DFT results

Formula & Case & Functional & Remark & Result \\
\hline
clean W(110) & reaction [C5H14NSi]* + HfI4 → I* + [C5H14NSi]HfI3* at a full inhibitor layer of (dimethylamino)trimethylsilane (bound by SiMe3(NMe2) → SiC5H14N* + ½ H2; 2.0 per nm²), 1.48 nm² cell, gas at 10 Pa & transition-state theory on r2SCAN+rVV10 & not checked against measurements; the top may be a constrained point on the way into the layer; with estimated vibrations & log10 of the pre-exponential factor for the reaction from the adsorbed state in s⁻¹ at 250 °C 12.1; log10 of the forward rate constant from the adsorbed state (s⁻¹) at 250 °C 2.2 \\
clean Cu(111) & bis(cyclopentadienyl)nickel adsorbed on a full inhibitor layer of aniline (bound by aniline → C6H6N* + ½ H2; 5.4 per nm²), less one molecule per cell,, 1.48 nm² cell & transition-state theory on rev-vdW-DF2//r2SCAN+rVV10 & not checked against measurements; with estimated vibrations & Arrhenius parameter Ea of molecular desorption at 250 °C 0.41 eV; log10 of the rate coefficient for molecular desorption in s⁻¹ at 150 °C 11.8; log10 of the rate coefficient for molecular desorption in s⁻¹ at 250 °C 12.8 \\
bare TiN(100) & bis(ethylcyclopentadienyl)ruthenium adsorbed on a full inhibitor layer of 1,2-ethanedithiol (bound by ethanedithiol → C2H5S2* + ½ H2; 3.4 per nm²), 1.78 nm² cell & optB88-vdW//r2SCAN+rVV10 & not checked against measurements; the reference layer relaxed to a lower form & energy change on adsorption of the intact molecule (negative if bound) -1.06 eV \\
wurtzite-structure (B4) CoO(0001) with 5.7 bridging OH per nm², standing in for the native oxide of cobalt & reaction O-H* + Si(nPr)(OMe)3 → O-Si(nPr)(OMe)2* + MeOH (Si(nPr)(OMe)3 = trimethoxy(propyl)silane), 1.40 nm² cell & optB88-vdW//r2SCAN+rVV10 & not checked against measurements; this method nearly closes the oxide's gap & adsorbed-product state energy with respect to the isolated reactants -1.53 eV; ΔEr for non-interacting reactants going to non-interacting products -0.86 eV; energy of desorption of the volatile product 0.67 eV \\
clean Ru(0001) & bis(hexafluoroacetylacetonato)copper adsorbed on a full inhibitor layer of (dimethylamino)trimethylsilane (bound by SiMe3(NMe2) → SiC5H14N* + ½ H2; 1.9 per nm²), less one molecule per cell,, 1.57 nm² cell & transition-state theory on r2SCAN+rVV10 & not checked against measurements; with estimated vibrations & Arrhenius parameter Ea of molecular desorption at 250 °C 3.76 eV; log10 of the frequency factor for molecular desorption in s⁻¹ at 250 °C 21.3; log10 of the rate coefficient for molecular desorption in s⁻¹ at 150 °C -23.5; log10 of the rate coefficient for molecular desorption in s⁻¹ at 250 °C -14.9; log10 of the rate coefficient for molecular desorption in s⁻¹ at 350 °C -9.1 \\
0.50 ML O/Mo(110) in the (2×1) phase (3-fold hollow sites) & MoCl5 adsorbed on a full inhibitor layer of (dimethylamino)trimethylsilane (bound by SiMe3(NMe2) → SiC3H9* + C2H6N*; 1.1 per nm²), less one molecule per cell,, 1.82 nm² cell, gas at 10 Pa & transition-state theory on rev-vdW-DF2//r2SCAN+rVV10 & not checked against measurements; with estimated vibrations & log10 of the fractional coverage of physisorbed or chemisorbed intact molecules in equilibrium with the gas at 400 °C, not counting reactions 0.0 \\
a-MoO₃ surface (4.1 OH nm⁻²) representing the native oxide of molybdenum & H2O adsorbed on a full inhibitor layer of bis(dimethylamino)dimethylsilane (bound by SiMe2(NMe2)2 + H* → SiC4H12N* + C2H7N; 2.0 per nm²), 1.46 nm² cell & r2SCAN+rVV10 & this method missed its lab check on layers' densities and losses; one patch of a glass that a learned potential made & energy change on adsorption of the intact molecule (negative if bound) -0.90 eV \\
(0001)-oriented wurtzite ZnO with a hydroxyl-terminated surface carrying 5.6 bridged OH groups/nm² & reaction [C4H9S]* + Ru(EtCp)2 → EtCp* + [C4H9S]Ru(EtCp) (Ru(EtCp)2 = bis(ethylcyclopentadienyl)ruthenium) at a full inhibitor layer of butanethiol (bound by BuSH + OH* → C4H9S* + H2O; 5.5 per nm²), less one molecule per cell,, 1.44 nm² cell, gas at 10 Pa & transition-state theory on HSE06-D3(BJ)//r2SCAN+rVV10 & not checked against measurements; from a constrained structure, not a true saddle; the final products' energy is unknown; the polar slab has an unscreened field; with estimated vibrations & log10 of the net turnover frequency in s⁻¹ at 150 °C, neglecting competing reactions -61.1; log10 of the net turnover frequency in s⁻¹ at 250 °C, neglecting competing reactions -49.7; log10 of the net turnover frequency in s⁻¹ at 350 °C, neglecting competing reactions -42.0 \\